C₁₂H₈CdN₄O₂ (P2₁/c) was studied in r2SCAN+rVV10, where its elastic stiffness C46 equals 15.2 GPa. β-Cu₂O₇V₂ (C2/c) was studied in r2SCAN, where its elastic stiffness C44 equals 59.3 GPa, its elastic stiffness C55 equals 37.7 GPa, its elastic stiffness C66 equals 17.6 GPa, its elastic stiffness C15 equals -4.1 GPa, its elastic stiffness C25 equals -12.9 GPa and its elastic stiffness C35 equals -40.8 GPa. Nd₂O₁₃Te₂W₂ (P1̄) was studied in r2SCAN, where its elastic stiffness C44 equals 45.6 GPa, its elastic stiffness C55 equals 45.2 GPa, its elastic stiffness C66 equals 48.9 GPa, its elastic stiffness C14 equals -10.6 GPa, its elastic stiffness C15 equals 5.9 GPa and its elastic stiffness C16 equals -19.8 GPa. Within r2SCAN, CuNb₂ (Fmmm) is found to have an elastic stiffness C11 of 189 GPa, an elastic stiffness C12 of 120 GPa, an elastic stiffness C13 of 173 GPa, an elastic stiffness C22 of 194 GPa, an elastic stiffness C23 of 147 GPa and an elastic stiffness C33 of 232 GPa. Within r2SCAN, BaZn2(SeO3)2Cl2 (R-3m) (remark: elastically unstable) is found to have an elastic stiffness C11 of 118 GPa, an elastic stiffness C12 of 52.2 GPa, an elastic stiffness C13 of 29.2 GPa, an elastic stiffness C33 of 79.4 GPa, an elastic stiffness C44 of -1.8 GPa and an elastic stiffness C14 of 3.6 GPa. Within r2SCAN+rVV10, Cu₂GaSeTe₂ (Cc) is found to have an elastic stiffness C44 of 13.0 GPa, an elastic stiffness C55 of 17.9 GPa, an elastic stiffness C66 of 25.5 GPa, an elastic stiffness C15 of 7.2 GPa, an elastic stiffness C25 of -6.4 GPa and an elastic stiffness C35 of -1.7 GPa. Ga₃Pd₅ (Cmmm) was studied in r2SCAN, where its elastic stiffness C11 equals 209 GPa, its elastic stiffness C12 equals 133 GPa, its elastic stiffness C13 equals 150 GPa, its elastic stiffness C22 equals 212 GPa, its elastic stiffness C23 equals 138 GPa and its elastic stiffness C33 equals 229 GPa. Ag₂F₈ScSr (P1̄) was studied in r2SCAN, where its elastic stiffness C11 equals 37.9 GPa, its elastic stiffness C12 equals 33.3 GPa, its elastic stiffness C13 equals 47.1 GPa, its elastic stiffness C22 equals 109 GPa, its elastic stiffness C23 equals 51.5 GPa and its elastic stiffness C33 equals 149 GPa. Within r2SCAN+rVV10, C₃H₁₀I₃NO₃Pb (C2) is found to have an elastic stiffness C44 of 2.5 GPa, an elastic stiffness C55 of 2.1 GPa, an elastic stiffness C66 of 7.3 GPa, an elastic stiffness C15 of 0.3 GPa, an elastic stiffness C25 of 1.2 GPa and an elastic stiffness C35 of -1.2 GPa. Ba6Sn7S20 (C2/c) was studied in r2SCAN+rVV10, where its elastic stiffness C11 equals 71.9 GPa, its elastic stiffness C12 equals 25.2 GPa, its elastic stiffness C13 equals 26.4 GPa, its elastic stiffness C22 equals 54.6 GPa, its elastic stiffness C23 equals 22.9 GPa and its elastic stiffness C33 equals 52.1 GPa. Within r2SCAN+rVV10, BiCuSe₃Sr (P2₁/m) is found to have an elastic stiffness C46 of -0.6 GPa. Ca₂P₂Rh₅Zn (P4/mbm) was studied in r2SCAN, where its elastic stiffness C11 equals 190 GPa, its elastic stiffness C12 equals 109 GPa, its elastic stiffness C13 equals 102 GPa, its elastic stiffness C33 equals 244 GPa, its elastic stiffness C44 equals 66.7 GPa and its elastic stiffness C66 equals 71.2 GPa. Ba₂GaHO₁₄P₄ (P1̄) was studied in r2SCAN, where its elastic stiffness C24 equals -3.8 GPa, its elastic stiffness C25 equals -13.2 GPa, its elastic stiffness C26 equals 19.3 GPa, its elastic stiffness C34 equals 10.4 GPa, its elastic stiffness C35 equals -3.8 GPa and its elastic stiffness C36 equals -0.5 GPa. Cu₂ScY (P4/mmm) was studied in r2SCAN, where its elastic stiffness C11 equals 132 GPa, its elastic stiffness C12 equals 55.4 GPa, its elastic stiffness C13 equals 60.7 GPa, its elastic stiffness C33 equals 139 GPa, its elastic stiffness C44 equals 37.4 GPa and its elastic stiffness C66 equals 44.7 GPa. Within r2SCAN+rVV10, Y4SbPTe2 (P2/m) is found to have an elastic stiffness C11 of 128 GPa, an elastic stiffness C12 of 36.5 GPa, an elastic stiffness C13 of 51.1 GPa, an elastic stiffness C22 of 128 GPa, an elastic stiffness C23 of 49.5 GPa and an elastic stiffness C33 of 110 GPa. C₁₄H₁₁N₂O₁₁Tb (P1̄) was studied in r2SCAN+rVV10, where its elastic stiffness C11 equals 117 GPa, its elastic stiffness C12 equals 17.1 GPa, its elastic stiffness C13 equals 24.7 GPa, its elastic stiffness C22 equals 46.7 GPa, its elastic stiffness C23 equals 16.0 GPa and its elastic stiffness C33 equals 36.0 GPa.